trigonal WHgS2 [P-3m1], temperature: 300, doping: 20 / r2SCAN / complexity factor Nv*K* at an electron doping level of 10²⁰ cm⁻³ and T = 300 K: 14.6 / thermoelectric power factor (PF) anisotropy ratio, best/worst axis, with electron doping optimized for the best axis (T = 300 K): 4.9 / p-type Nv*K* at 300 K and a carrier density of 10²⁰ cm⁻³: 7.2 / peak σS² along the most favourable axis relative to σS² along the least favourable axis at equal p-type doping (300 K): 1000 / two-signed Seebeck coefficient S (T = 300 K): 102 μV/K
monoclinic CuCsPSe3 [P2_1/c], temperature: 300, doping: 20 / r2SCAN / complexity factor Nv*K* at an electron doping level of 10²⁰ cm⁻³ and T = 300 K: 1.6 / thermoelectric power factor (PF) anisotropy ratio, best/worst axis, with electron doping optimized for the best axis (T = 300 K): 2.0 / p-type Nv*K* at 300 K and a carrier density of 10²⁰ cm⁻³: 0.8 / peak σS² along the most favourable axis relative to σS² along the least favourable axis at equal p-type doping (300 K): 3.6